Simulation summary

Q: What does ωB97M-V/SMD//B3LYP-D4 give for the aqueous-phase H₂O₂/HF oxidation of the Si–Si bond in a SiH(OH)₂-SiH₃ cluster representing silicon (nonconcerted oxidation, 3 additional explicit H₂O, 1 M preformed etchant complex) (remark: this method missed its lab check)?
A: The electronic energy of the reactant complex relative to the isolated reactants is -39.7 kJ mol⁻¹, the ΔE_elec of TS1 (Si–O formation, H transfer) vs. separated reactants is 12.2 kJ mol⁻¹, the ΔE_elec of the intermediate (adduct) vs. separated reactants is 6.3 kJ mol⁻¹, the electronic energy of the second transition state relative to the separated reactants (Si-O forms, Si-Si breaks, O-O breaks and 2 H transfers) is 35.0 kJ/mol and the E_el(product complex) − E_el(separated reactants) is -601.4 kJ mol⁻¹.